compound & system & method & remark & initial-state O 1s core-level shift (CLS) from the mean O binding energy in the defect-free film [eV] & defect-induced initial-state shift in the O 1s binding energy of the same atom [eV] \\
\hline
amorphous InGaZnO4 of low density (4.75 g/cm³) & O atom (bonded to 2 In and 2 Zn; 2.62 Å from the defect) at an O vacancy (charge 0; the missing O was bonded to 2 In and 1 Ga; nearest metals Ga at 1.4 Å, In at 1.7 Å, In at 2.3 Å, Ga at 3.3 Å and Zn at 3.8 Å) & r2SCAN & not checked against measurements; a learned potential made the glass; with the core hole its sign may differ & 0.00 & 0.30 \\